{"formula": "Au₂ZnAl₂(010) slab", "sg": "#59", "case": "film thickness 10.8 Å", "xc": "SOGGA", "work function Φ [eV]": 4.60}
{"formula": "NiAu(001) slab", "sg": "#129", "case": "film thickness 6.9 Å", "xc": "PBEsol", "work function Φ [eV]": 5.14}
{"formula": "V₂Pd₅(100) slab", "sg": "#15", "case": "film thickness 12.1 Å", "xc": "PBEsol", "work function Φ [eV]": 4.48}
{"formula": "La2FeCoCGe2", "sg": "Cm", "case": "(010) surface, 8.0 Å film", "xc": "r²SCAN", "work function Φ [eV]": 3.79}
{"formula": "Hf₂CuGe(010) slab", "sg": "#11", "case": "film thickness 3.7 Å", "xc": "r2SCAN+D3(BJ)-ATM", "work function Φ [eV]": 3.61}
{"formula": "Zr3FeCu", "sg": "C2/m", "case": "(100) surface, 7.8 Å film", "xc": "HSE06", "work function Φ [eV]": 2.77}
{"formula": "MnNiSn", "sg": "F-43m", "case": "(110) surface, 10.2 Å film", "xc": "LDA", "work function Φ [eV]": 4.34}
{"formula": "YHf5N6", "sg": "C2/m", "case": "(010) surface, 9.6 Å film", "xc": "HSEsol", "work function Φ [eV]": 3.20}
{"formula": "YWO₄(010) slab", "sg": "#15", "case": "film thickness 5.5 Å", "xc": "LDA", "remark": "doubtful: the cell's symmetry or starting geometry may have kept it from a lower structure", "work function Φ [eV]": 3.50}
{"formula": "Hf4NiAl", "sg": "P4/mcc", "case": "(101) surface, 6.1 Å film", "xc": "LDA", "work function Φ [eV]": 3.57}
{"formula": "TaNb₅Mo₆(001) slab", "sg": "#71", "case": "film thickness 6.8 Å", "xc": "r²SCAN", "work function Φ [eV]": 4.63}
{"formula": "W₅Mo(100) slab", "sg": "#12", "case": "film thickness 9.5 Å", "xc": "r²SCAN", "work function Φ [eV]": 4.14}